First-principles data

Tl4InI5, (010) film, about 10 Å thick, with Na for the outermost In | HSE | calculated smallest direct gap: 2.621 eV
SiSe (silicon monoselenide) (Cmc21), isolated sheet, 3 ML | MVS | calculated smallest direct gap: 0.875 eV
AgYSrSSe2 (110) (Cmcm), 11.8-Å-thick slab | r2SCAN+rVV10 | calculated smallest direct gap: 2.092 eV
ZrTi2Se6 (C2/m), sheet, 2 layers | HSE06+D3(BJ) (remark: doubtful) | calculated smallest direct gap: 0.516 eV